DFT results

We ran LAK with a full core hole on r²SCAN geometries on an O atom (neighbours Ga at 1.82 Å (which has 4 O), Zn at 2.03 Å (4 O), In at 2.10 Å (6 O)) in amorphous InGaZnO4 (cooled at 3 K/ps) (defect-free, quenched sample 5, 1 eV broadening, energy scale calibrated to ZnO's measured peak) (remark: such values missed their lab check; a learned potential made the glass) and found that its oxygen K-edge XAS onset (0.25 Mb cross-section threshold) is 532.21 eV, its absorption-weighted mean photon energy ⟨E⟩ at the O K edge from 528 to 548 eV is 538.39 eV, its energy position of peak 1 of 2 in the O K-edge X-ray absorption near-edge structure is 534.1 eV and its O K-edge NEXAFS peak energy (2nd peak out of 2) is 538.7 eV.